Calculations on Ca on Y's site next to Ca on Y's site in cubic Y2O3 in Ia-3 (charge -1, spin 1/2, on the Y site with 6 O at a mean 2.28 Å and the Y site with 6 O at a mean 2.28 Å, about C1 symmetry, nucleus: O with 4 Y at 2.25 to 2.37 Å, 2.89 Å from the atom with the most spin) with PBEsol on HSE06 geometries (remark: this charge is never the stable one) yield an isotropic hyperfine parameter a for ¹⁷O of -7.97 MHz, a ¹⁷O dipolar hyperfine coupling T (A∥ = a_iso + 2T) of -15.0 MHz, a ¹⁷O nuclear quadrupole coupling e²Qq/h of 1.34 MHz and a local spin population from Voronoi analysis of 0.097 electrons.

Calculations on a vacancy–zinc defect pair (Va_{O}–Zn_{Al}) in alpha-Al2O3 (charge 0, spin 1/2, about C1 symmetry, nucleus: O with 4 Al at 1.88 to 1.96 Å, 3.04 Å from the atom with the most spin) with HSE06 yield an isotropic hyperfine parameter a for ¹⁷O of -23.8 MHz, a ¹⁷O dipolar hyperfine coupling T (A∥ = a_iso + 2T) of -4.86 MHz, a ¹⁷O nuclear quadrupole coupling e²Qq/h of 2.72 MHz, a nuclear quadrupole coupling asymmetry η of 0.35, a local spin population from Voronoi analysis of 0.036 electrons and a net s-electron spin within the atom's projector augmented-wave sphere of 0.003 electrons.